DFT results

low-density amorphous InGaZnO4 (5.24 g/cm³), Ga atom (bonded to 4 O; 3.67 Å from the defect) at an O vacancy (charge +2; the missing O was bonded to 2 In, 1 Ga and 1 Zn; nearest metals Zn at 1.9 Å, Ga at 2.0 Å, In at 2.3 Å, In at 3.1 Å and In at 3.6 Å); LAK on r2SCAN geometries (remark: such values missed their lab check; a learned potential made the glass; includes a lasting rearrangement of the glass); ⁷¹Ga quadrupolar coupling constant C_Q 19.0 MHz